ordered AlP0.5As0.5 (#156) (under biaxial strain of +2.4% in the (0001) plane) was studied in PET-OMAD-S (machine-learned potential), where its mean atomic volume equals 22 Å^3/atom. Within AM05+SOC, Nb2VMo (Fm-3m) is found to have a DOS near EF (about ±0.2 eV) of 1.276 states/eV per atom.